DFT results

Compound	Symmetry	Theory	Remark	Computed energy band gap [eV]	observed
BaBiInO₆Sr	F4̄3m	r²SCAN	-	0.29	-
O₅₆TiV₁₆Zr₇	R3̄	r²SCAN	-	2.86	-
AgCa₂O₆Sb	P2₁/c	r2SCAN+rVV10	-	1.51	-
In₃S₂Se₂	C2/m	r²SCAN	-	1.47	-
C₃Hf₄	R3̄m	r²SCAN	-	0.00	-
Zr3ON	R-3	HSE06	-	0.00	-
Ca₂O₈Pt₃	R3̄m	HSE06	-	2.97	-
CaO₆SiTe	P312	HSE06	-	5.64	-
AgBr₄Sb	C2/c	QSGW	-	3.91	-
Se₂Si	P2₁/c	an optimally tuned hybrid with spin-orbit coupling	-	3.86	Se2Si (phase not stated): band gap 2.4 eV
Al₄CoSr	Cmcm	r²SCAN	-	0.00	-
φ-AgIn2	I4/mcm	r²SCAN	-	0.00	band gap 0 eV (C16, a metal, no gap)
NaO₈TmW₂	P2/c	an optimally tuned hybrid	4f levels left out	5.64	-
Er2CO	R-3m	HSE06	4f levels left out	0.28	-
BaGaLaO₄	P2₁2₁2₁	HSE06	-	5.64	-
anatase (O₂Ti)	-	HSE06	-	3.71	band gap 3.2 eV (anatase)
perovskite LaLuO₃	-	DD-r2SCANH with spin-orbit coupling	-	7.29	optical gap 5.6 eV (perovskite)
rocksalt SeY	Fm3̄m	r2SCAN+rVV10	-	0.00	band gap 0 eV (a metal, no gap)
ordered In₀.₈₇₅Ga₀.₁₂₅P	F4̄3m	DD-RSH-CAM with spin-orbit coupling	-	1.42	-
cubic AuBiCa	-	r²SCAN	-	0.00	-
SrSn3Se4	Pm	DD-r2SCANH with spin-orbit coupling	-	0.91	-
Bi₁₆InO₄₈Sc₁₅	R3	r2SCANh	-	4.25	-
As₁₅BIn₁₆	I4̄3m	r2SCAN+rVV10	-	0.00	-
C₂Sc₄Se	Cmcm	r²SCAN	-	0.00	-